Task: estimate the v2-sregTM result for rhombohedral ScZrPSe(11-20) surface [R3m, #160] (7.3 Å slab).
Answer: work function 3.6 eV

Task: estimate the r2SCAN result for tetragonal CaTaGe(101) surface [P4/nmm, #129] (7.2 Å slab).
Answer: work function 2.3 eV

Task: estimate the EV93 result for hafnium lead carbide MAX phase(11-20) surface (8.3 Å slab).
Answer: work function 3.3 eV

Task: estimate the LDA result for monoclinic PdAu₂Zn₆(100) surface [C2/m, #12] (4.2 Å slab).
Answer: work function 4.2 eV

Q: What does r2SCAN give for a (010)-oriented film of Sr₂PtI (~9 Å thick, indexed on the ordered crystal's axes)?
A: The work function is 2.4 eV.

Q: What does r2SCAN give for rhombohedral FeCu₂Al₄(0001) surface [R-3m, #166] (13.2 Å slab)?
A: The work function is 4.4 eV.

Task: estimate the r2SCAN result for a neutral Mo-on-S antisite (next to 2 Mo and 1 W) in a sheet of ZrWMoS6 (27-atom cell) (remark: doubtful).
Answer: work function 5.8 eV

Q: What does HISS give for tetragonal In₃BiTe₄(100) surface [I4/mmm, #139] (9.4 Å slab)?
A: The work function is 4.5 eV.

Task: estimate the HISS result for a (10-10)-oriented film of MoVC₂ (approximately 10 Å thick).
Answer: work function 4.7 eV

Task: estimate the OFR2 result for tetragonal AuAgIn(110) surface [I4mm, #107] (11.2 Å slab) (remark: doubtful).
Answer: work function 4.3 eV

Task: estimate the PBEsol result for the (100) surface of MgLaPd2Zn [I-4m2] (4.0 Å film).
Answer: work function 3.6 eV

Task: estimate the r2SCAN result for a (110)-oriented film of MgMnRhPt (approx. thickness 9 Å, Li instead of the outermost Mg).
Answer: work function 4.3 eV

Task: estimate the PBEsol result for the (11-20) surface of Pt2NiAg [R-3m] (6.8 Å film).
Answer: work function 4.7 eV

Q: What does HSEsol give for tetragonal VMoRu(100) surface [P4/nmm, #129] (7.5 Å slab)?
A: The work function is 3.8 eV.

Q: What does r2SCAN+SOC give for tetragonal Mo₄BSi(101) surface [P4/mcc, #124] (7.4 Å slab)?
A: The work function is 4.3 eV.

Task: estimate the AM05 result for hexagonal ZrAuGa(11-20) surface [P6₃mc, #186] (8.7 Å slab).
Answer: work function 4.2 eV

Task: estimate the PBEsol result for a sheet of ZrTe.
Answer: work function 3.7 eV

Q: What does PBEsol give for tetragonal Th₂Ge(101) surface [I4/mcm, #140] (9.3 Å slab)?
A: The work function is 3.1 eV.

Task: estimate the HSE03 result for hexagonal ScCo₂(10-10) surface [P6₃/mmc, #194] (4.1 Å slab).
Answer: work function 3.0 eV

Q: What does r2SCAN give for tetragonal Pt₃Ag₂(101) surface [I4/mmm, #139] (8.3 Å slab)?
A: The work function is 4.8 eV.

Task: estimate the r2SCAN+D3(BJ) result for a two-dimensional crystal of triclinic Nb₂AgF₁₂ [P-1, #2] (1 monolayer).
Answer: work function 8.6 eV

Q: What does LDA give for the (110) surface of Ti2Fe [I4/mmm] (12.5 Å film)?
A: The work function is 4.2 eV.

Task: estimate the r2SCAN+rVV10 result for orthorhombic Ni₂AgCu₅(110) surface [Pmm2, #25] (6.2 Å slab).
Answer: work function 4.9 eV

Q: What does r2SCAN give for rhombohedral BaTiH₄(11-20) surface [R-3m, #166] (3.4 Å slab)?
A: The work function is 1.7 eV.

Task: estimate the PBEsol result for hexagonal La₂Cu₃Si(10-10) surface [P6₃/mmc, #194] (9.5 Å slab).
Answer: work function 2.5 eV

Q: What does r2SCAN give for orthorhombic YPt₂Si(100) surface [Pnma, #62] (10.9 Å slab)?
A: The work function is 4.8 eV.

Task: estimate the PBEsol result for the (11-20) surface of HfTaVC2 [R3m] (9.3 Å film).
Answer: work function 3.4 eV

Task: estimate the r2SCAN result for orthorhombic HfZrCuSi₄(001) surface [Cmcm, #63] (9.1 Å slab).
Answer: work function 4.4 eV

Q: What does PBEsol give for orthorhombic VIr₅(100) surface [Cmmm, #65] (5.7 Å slab)?
A: The work function is 5.2 eV.

Task: estimate the PBEsol result for rhombohedral Ti₂CuAl₄(11-20) surface [R3m, #160] (7.0 Å slab).
Answer: work function 3.9 eV

Task: estimate the HSE06 result for a (110)-oriented film of TaPd₂Zn (approximately 8 Å thick).
Answer: work function 4.4 eV

Q: What does HSE06 give for a (10-10)-oriented film of Ti₂NiAl₃ (~9 Å thick, indexed on the ordered crystal's axes) (remark: doubtful)?
A: The work function is 4.0 eV.